Computed values

antipolar orthorhombic (Pbca) Hf0.5Zr0.5O2 with Ga on 12.5% of the cation sites and compensating vacancies on 3.12% of the O sites, clamped to the polar phase's (001) plane at +2% biaxial strain, in its own lowest orientation, one quasi-random Hf14Zr14Ga4O62 cell by r2SCAN+rVV10 → average Bader charge per Ga atom 2.00 e, average Bader charge per Hf atom 2.72 e, average Bader charge per Zr atom 2.68 e, average Bader charge per O atom -1.35 e
h-BN-like bulk GaN (layers kept flat) with 18.8% of the cations replaced by Mg and 6.25% of the N atoms removed for charge compensation, zero stress, one Ga39Mg9N45 special quasirandom structure (SQS) by r2SCAN+rVV10 → average Bader charge per Ga atom 1.65 e, average Bader charge per Mg atom 1.69 e, average Bader charge per N atom -1.76 e
layered hexagonal phase of GaN containing calcium at 8.33% and titanium at 8.33% of the cation sites, constrained to stay flat, epitaxial constraint: wurtzite-phase (0001), biaxial strain -2%, single quasirandom configuration, Ga40Ca4Ti4N48 by r2SCAN+rVV10 → average Bader charge per Ga atom 1.66 e, average Bader charge per Ca atom 1.40 e, average Bader charge per Ti atom 2.06 e, average Bader charge per N atom -1.67 e
HfO2, tetragonal, S.G. P42/nmc, cation sites 9.38% Ga and 9.38% V, zero stress, one Hf26Ga3V3O64 special quasirandom structure (SQS) by r2SCAN+rVV10 (remark: the tetragonal cell is distorted, and is tetragonal only on average) → average Bader charge per Ga atom 2.00 e, average Bader charge per Hf atom 2.73 e, average Bader charge per V atom 2.36 e, average Bader charge per O atom -1.31 e
wurtzite GaN with Zn on 25% of the cation sites and Sn on 25% of the cation sites, stress-free, one quasi-random Ga24Zn12Sn12N48 cell by r2SCAN+rVV10 → average Bader charge per Ga atom 1.66 e, average Bader charge per Zn atom 1.12 e, average Bader charge per Sn atom 2.02 e, average Bader charge per N atom -1.61 e